{"compound": "Ru(EtCp)2 adsorbed on Ge(100)-(2×1), with one Cl on each dimer atom", "system": "molecularly adsorbed at 0.78 per nm²", "method": "r²SCAN+rVV10", "remark": "the gap nearly closes, so it's sensitive to the cell and method", "min. nonbonded d(Ru···Cl), Ru in adsorbate, Cl in surface [Å]": 3.81, "largest change in Ru-C bond length on adsorption [Å]": 0.019}